Compound & Symmetry & Functional & Result \\
\hline
LiY$_{9}$W$_{4}$O$_{24}$(001) slab & P$\bar{1}$, #2 & r2SCAN meta-GGA & surface energy γ 1.19 J/m² \\
Na$_{3}$LiSi$_{3}$B$_{9}$ & R$\bar{3}$m, #166 & r2SCAN+rVV10 & ΔE$_{f}$ -0.14 eV atom⁻¹ \\